| Crystal | Symmetry | Method | Remark | Formation enthalpy [eV/atom] |
|---|---|---|---|---|
| tetragonal CaMn2Si2N | No. 139 | DFT (PBEsol) | not the ground state | -0.58 |
| Zr2TiGeO8 | C222 | optB86b-vdW | doubtful: it includes the strain energy of another functional's geometry | -3.03 |
| rhombohedral As4Se3 | No. 166 | PET-MAD-S 1.6 (machine-learned potential) | doubtful: it includes the strain energy of another functional's geometry | -0.03 |
| RbKGaF5 | Pmmm | r2SCAN+D4 | - | -3.05 |
| tetragonal ordered Cs0.25Rb0.5K0.25H | No. 123 | r2SCAN+D3(BJ) | - | -0.28 |
| InGa5P6 | P-4m2 | DFT-LDA | doubtful: it includes the strain energy of another functional's geometry | -0.36 |
| hexagonal Hf4InC2Se | No. 187 | HSE06 hybrid DFT | doubtful: it includes the strain energy of another functional's geometry | -1.07 |
| tetragonal Sr2CaSbBr2Cl | No. 123 | PET-OMAD-S (machine-learned potential) | - | -1.85 |
| WPtAg | P4/nmm | r2SCAN+D3(BJ)-ATM+SOC | - | -0.10 |
| D019 La3Al | - | AM05 | doubtful: it includes the strain energy of another functional's geometry | -0.16 |
| tetragonal NbZrTa2Si2 | No. 107 | PET-OMAD-S (machine-learned potential) | - | -0.64 |
| tetragonal BaPtSn3 | No. 107 | r2SCAN meta-GGA | - | -0.74 |
| monoclinic BaSrAg2Se3 | No. 8 | r2SCAN+D3(BJ)-ATM | doubtful: it includes the strain energy of another functional's geometry | -1.39 |
| V3Mo2Ru | P4/mmm | r2SCAN meta-GGA | - | -0.24 |
| tetragonal CaPtGeSi2 | No. 107 | MS2 | - | -0.52 |
| orthorhombic Mo3Rh | No. 71 | MACE-MPA-0 (machine-learned potential) | - | 0.09 |
| trigonal CaMg5P4 | No. 164 | mBEEF | - | -0.94 |
| ScNb2Ru3 | P4/mmm | HSE06 hybrid DFT | doubtful: it includes the strain energy of another functional's geometry | -0.61 |
| hexagonal LuNiGa | No. 187 | optPBE-vdW | - | -0.60 |
| trigonal SrIn2H2 | No. 164 | HSE06 hybrid DFT | - | -0.32 |
| rhombohedral SnIn2S2Te2 | No. 160 | vdW-DF-cx | doubtful: it includes the strain energy of another functional's geometry | -0.40 |
| rhombohedral SnCl3 | No. 148 | r2SCAN+rVV10 | doubtful: it includes the strain energy of another functional's geometry | -1.07 |
| Li2RbPSe2S2 | Fmm2 | BLYP | doubtful: it includes the strain energy of another functional's geometry | -0.92 |
| L12-ordered Fe3Pt | - | RPA@PBEsol | doubtful: it includes the strain energy of another functional's geometry | -0.16 |
| Zn2AlBiO6 | R3 | MACE-MPA-0 (machine-learned potential) | - | -1.72 |
| rhombohedral KNa2Au3SbP | No. 160 | BEEF-vdW | - | -0.42 |
| tetragonal Ag2ZnGeTe4 | No. 82 | DFT (PBEsol) | - | -0.12 |
| Ga5Al3Sb8 | R3m | r2SCAN+rVV10 | doubtful: it includes the strain energy of another functional's geometry | -0.21 |
| trigonal CaH2CdO2Cl2 | No. 156 | DFT (PBEsol) | - | -1.68 |
| trigonal InGeSbS | No. 156 | mBEEF | doubtful: it includes the strain energy of another functional's geometry | -0.25 |
| trigonal SnGe3Si8 | No. 156 | r2SCAN meta-GGA | - | 0.06 |
| rhombohedral ordered Sb2S1.5Se0.5Te | No. 160 | r2SCAN+D3(BJ)-ATM | - | -0.21 |